Calculated properties

Crystal & Case & Functional & Remark & Bond dissociation energy (BDE) at 0 K [eV] \\
\hline
the gas-phase dissociation AsOCl3 → AsCl3 + O & - & B2GP-PLYP-D3(BJ)//ωB97X-D3(BJ) & not checked against measurements & 2.97 \\
fragmentation of GaCl into gallium and chlorine atoms in the vapor phase & - & ωB97M-V//ωB97X-D3(BJ) & not checked against measurements & 4.75 \\
gas-phase dissociation SbCl2(OMe) → SbCl2 + OCH3 & - & CCSD(T)//ωB97X-D3(BJ) & not checked against measurements & 3.22 \\
gas-phase dissociation AlH(iPr) → AlH + iPr & - & r2SCAN-D4//ωB97X-D3(BJ) & not checked against measurements & 1.61 \\
HC$_{3}$N(g) dissociating to NCC(g) and CH(g) & parent molecule: cyanoacetylene & PBE0-D3(BJ)//ωB97X-D3(BJ) & not checked against measurements & 9.32 \\
Cl atom loss from gaseous SnCl(NH$_{2}$) to form Sn(NH$_{2}$) & - & ωB97M-V//ωB97X-D3(BJ) & not checked against measurements & 4.11 \\
the gas-phase dissociation AgCl(N2) → AgCl + N2 & - & ωB97M-V//ωB97X-D3(BJ) & not checked against measurements & 0.45 \\
gas-phase dissociation Nb(NtBu) → Nb + NtBu & - & PBE0-D3(BJ)//ωB97X-D3(BJ) & not checked against measurements & 5.09 \\